DFT results

Task: estimate the r²SCAN result for NaYI4 (space group P2/m).
Answer: net spin moment 0.0 μ_B/atom

Q: What does r²SCAN+rVV10 give for Ag32Sn7ReSe32 (space group Cm) (remark: the magnetic order is undecided)?
A: The net spin moment is 0.0 μ_B/atom.

Task: estimate the r²SCAN result for orthorhombic Al2InNi5 (space group Cmmm).
Answer: net spin moment 0.0 μ_B/atom

Task: estimate the r²SCAN+rVV10 result for MgCuAs (space group Pnma).
Answer: net spin moment 0.0 μ_B/atom

Task: estimate the r²SCAN result for triclinic Ag8Ge4Hg3O16W (space group P1).
Answer: net spin moment 0.0 μ_B/atom

Task: estimate the r²SCAN+rVV10 result for cubic Hg3MgSe4 (space group P-43m).
Answer: net spin moment 0.0 μ_B/atom

Q: What does r²SCAN+rVV10 give for tetragonal Ag2AlGaTe4 (space group I-4)?
A: The net spin moment is 0.0 μ_B/atom.

Task: estimate the r²SCAN result for AlGe (space group Pnnm).
Answer: net spin moment 0.0 μ_B/atom

Task: estimate the r²SCAN result for orthorhombic Hf23N12Pt (space group Pmm2).
Answer: net spin moment 0.0 μ_B/atom

Task: estimate the r²SCAN result for cubic GeMn2V (space group Fm-3m).
Answer: net spin moment 1.2 μ_B/atom

Q: What does r²SCAN+U give for Ba3BiCr4(PO4)8 (space group P1) (remark: the magnetic order is undecided)?
A: The net spin moment is 0.2 μ_B/atom.

Task: estimate the r²SCAN result for LaGa2Al2 (space group I4/mmm).
Answer: net spin moment 0.0 μ_B/atom